Calculations on NiVAs2 in Pmn21 with DFT-PBE yield a net spin moment of 0.22 Bohr magnetons per atom. With r2SCAN+rVV10, we obtain for tetragonal Ir₅NiTi₄ in P4/mmm (remark: doubtful) a net spin moment of 0.04 Bohr magnetons per atom. With DFT-PBEsol, we obtain for Na2FeCdAs2 in P-4m2 (spins ferromagnetic) a net spin moment of 0.58 Bohr magnetons per atom. Calculations on CuMnNiF6 in P42nm with PBE+U yield a net spin moment of 0.00 Bohr magnetons per atom. With DFT-PBEsol, we obtain for orthorhombic C₄ErZr in Pmmm a net spin moment of 0.40 Bohr magnetons per atom. Calculations on orthorhombic CuMg₂O₃ in Immm (+1.6% [010] uniaxial strain, lateral dimensions fixed) with DFT-PBE yield a net spin moment of 0.17 Bohr magnetons per atom. Calculations on L12 Fe₃Pd in Pm3̄m with MS2 yield a net spin moment of 2.18 Bohr magnetons per atom. Calculations on tetragonal MnSi₂Sr in I4/mmm (pressure: 4 GPa) with DFT (LDA) yield a net spin moment of 0.47 Bohr magnetons per atom. With DFT-PBE, we obtain for orthorhombic BCScV in Pmmn a net spin moment of 0.00 Bohr magnetons per atom. Calculations on spinel Cr₂O₄Zn ((001) plane strained biaxially by +2.4%, remaining dimensions unchanged) with DFT-r2SCAN (remark: not the ground state) yield a net spin moment of 0.86 Bohr magnetons per atom. With DFT-PBE, we obtain for cubic MnN in Fm3̄m (remark: not the ground state) a net spin moment of 1.44 Bohr magnetons per atom. Calculations on LaBiFe2O6 in R3 (+2% biaxial strain in the (0001) plane) with DFT-PBE yield a net spin moment of 0.00 Bohr magnetons per atom. Calculations on trigonal Co₂Ni₃Pd in P3m1 ((0001) plane strained biaxially by -4.5%, remaining dimensions unchanged) with DFT (LDA) yield a net spin moment of 0.88 Bohr magnetons per atom. With DFT-PBEsol, we obtain for orthorhombic Al₂Co₃Pt₃ in Fmmm (magnetic moments reversed on every other (001) plane) a net spin moment of 0.00 Bohr magnetons per atom. Calculations on cubic Heusler GaMn₃ (uniaxial strain ε = +4.5% along [110]) with DFT (LDA) yield a net spin moment of 0.02 Bohr magnetons per atom. When GaMn3 (cubic D0_3, Fm-3m) is measured, the saturation moment per atom is 0.133 μB (film, 300 K, on V-buffered MgO, possible atomic disorder). Calculations on tetragonal CoMgTe₂ in P4̄m2 with DFT-PBE (remark: not the ground state; doubtful) yield a net spin moment of 0.37 Bohr magnetons per atom. With DFT-r2SCAN, we obtain for orthorhombic CrCsFe₄O₇ in Cmc2₁ a net spin moment of 0.23 Bohr magnetons per atom. With r2SCAN+rVV10, we obtain for cubic Cl₂Ti in Fm3̄m a net spin moment of 0.67 Bohr magnetons per atom. Calculations on rhombohedral CuNi₂Ti in R3m with DFT-PBEsol yield a net spin moment of 0.13 Bohr magnetons per atom. Calculations on monoclinic CrF₇FeSr in C2/c with PBE+U yield a net spin moment of 0.00 Bohr magnetons per atom. Calculations on monoclinic HfSe₄V in P2/m (in the unit cell of HfTaSe₄) with PBE+D3(BJ) yield a net spin moment of 0.19 Bohr magnetons per atom. Calculations on monoclinic Co₂O₈TeW in P2 with r2SCAN+rVV10 yield a net spin moment of 0.50 Bohr magnetons per atom. Calculations on 1T-VS2 in P-3m1 (on the lattice of CrS2) with DFT-PBE yield a net spin moment of 0.34 Bohr magnetons per atom. With r2SCAN+rVV10, we obtain for Mn2STe in Pm (+1.5% uniaxial strain along [100]) a net spin moment of 0.00 Bohr magnetons per atom. Calculations on orthorhombic AsCsNiO₄ in Pna2₁ with PBE+U yield a net spin moment of 0.29 Bohr magnetons per atom. Calculations on monoclinic B₄CoFe₂Ni in Pm (applied [100]–[010] shear of +3.6%) with DFT-PBEsol yield a net spin moment of 0.14 Bohr magnetons per atom. Calculations on hexagonal BiFe₆Ga in P6̄m2 with DFT (LDA) yield a net spin moment of 1.51 Bohr magnetons per atom. Calculations on Ni with DFT-PBE yield a net spin moment of 0.67 Bohr magnetons per atom. When it is measured, the saturation moment per atom is 0.606 μB (fcc, 0 K). Calculations on monoclinic C₄CrTi₂Zr in C2/m (under biaxial strain of +0.5% in the (001) plane) with DFT-PBEsol yield a net spin moment of 0.15 Bohr magnetons per atom. With DFT-PBE, we obtain for rhombohedral CoNiPt₄Ru₂ in R3̄m a net spin moment of 0.49 Bohr magnetons per atom. Calculations on BaSrRu2O6 in Imm2 (+2% biaxial strain in the (001) plane, other dimensions held) with DFT-HSE06 yield a net spin moment of 0.40 Bohr magnetons per atom. Calculations on orthorhombic Al₄Co₂IrNi in Pmmm with DFT-PBEsol yield a net spin moment of 0.07 Bohr magnetons per atom.